{"compound": "AlYMgGe2", "space_group": "P3m1", "method": "PET-OMat-S (machine-learned potential)", "formation energy [eV/atom]": -0.48}
{"compound": "RbScZnBr6", "space_group": "P312", "method": "r²SCAN", "density [g/cm³]": 3.594, "mean distance to the nearest neighbour [Å]": 2.721, "lattice constant a [Å]": 6.827, "lattice constant c [Å]": 7.730, "mean distance from the Zn site to its 6 nearest neighbours [Å]": 2.627}
{"compound": "Ca2MgSe3", "space_group": "Cc", "method": "MACE-MPA-0 (machine-learned potential)", "formation energy [eV/atom]": -1.59}
{"compound": "AuCsS3", "space_group": "C2/c", "method": "HSE06", "density [g/cm³]": 4.301, "mean distance to the nearest neighbour [Å]": 2.409, "lattice constant a [Å]": 6.400, "lattice constant b [Å]": 14.11, "lattice constant c [Å]": 7.665, "β of the conventional cell [°]": 108.0}
{"compound": "BiRbFr2H6", "space_group": "Fm-3m", "method": "N12", "mean electron effective mass [m_e]": 0.49}
{"compound": "AuAs", "space_group": "P21/m", "system": "on the lattice of AuSb", "method": "PET-OMat-S (machine-learned potential)", "remark": "without LO-TO splitting", "highest zone-center phonon frequency [cm-1]": 156}
{"compound": "MoSbBi", "space_group": "I4/mmm", "system": "+1.5% biaxial strain in the (001) plane, other dimensions held", "method": "r2SCAN+D3(BJ)", "density of states within about 0.2 eV of the Fermi level [states/eV per atom]": 0.513, "energy relative to the unstrained cell [meV/atom]": 5.366, "mean in-plane stress, positive in tension [GPa]": 2.366}
{"compound": "InB2P2Sb", "space_group": "P3m1", "method": "HSE06", "remark": "doubtful", "calculated band gap [eV]": 0.22}